Task: estimate the r2SCAN+rVV10 result for the ligand transfer Cl* + Zn(CH3)2 → CH3* + ZnCl(CH3), which hands CH3 to a top Hf atom (originally bonded to 4 O and 3 Cl) on chlorinated m-HfO2(-111), Cl areal density 9.2 × 10¹⁴ cm⁻² (1.31 nm² surface cell) (remark: not checked against measurements; a far lower form of the product probably exists; includes the strain of a crowded layer; the product has a lower form).
Answer: energy of reaction between the separated reactants and the separated products 1.45 eV and desorption energy of the product molecule 0.96 eV

Task: estimate the harmonic transition-state theory on RPBE//rev-vdW-DF2 result for cleavage of Si2Cl6* to 2 SiCl3* on Si-terminated tetragonal MoSi2(112) at 4.8 nm⁻² Br precoverage (surface cell area 1.24 nm²) (remark: the surface itself rearranges; the layer rearranges into a higher form than its reference, and a lower one may exist; the barrier may be too low, as DFT didn't follow the whole path; DFT didn't follow the whole path; may be too fast, as any rise to the separated fragments isn't counted; the reactant is unbound in this method, so this means little).
Answer: log10 of the rate constant of the forward reaction in s⁻¹ at 200 °C -38.1, log10 of the rate constant of the forward reaction in s⁻¹ at 300 °C -29.3 and log10 of the rate constant of the forward reaction in s⁻¹ at 400 °C -23.2

Q: What does DD-PBE0 on HSE06 geometries give for Si on La's site next to interstitial H in hexagonal La2O3 (P-3m1) (charge +1, spin 1/2, about C1 symmetry, nucleus: La with 7 O at 2.40 to 2.85 Å, 3.84 Å from the atom with the most spin) (remark: hardly checked against measurements for such a metal; this charge is never the stable one; probably depends on the cell's size; the orbital term is left out, and may be large; the isotropic part lacks core polarization)?
A: The A_iso(¹³⁹La) is 37.6 MHz and the anisotropic ¹³⁹La hyperfine coupling constant b (A∥ = a + 2b) is 11.2 MHz.

Q: What does rev-vdW-DF2//r2SCAN+rVV10 give for WF6/α-cristobalite SiO2(101) with 4.9 NH2 nm⁻² (molecular adsorbate, areal density 0.61 nm⁻²) (remark: not checked against measurements; the surface is metastable, as it has a lower form)?
A: The energy of adsorption, negative when adsorption is favorable is -0.68 eV.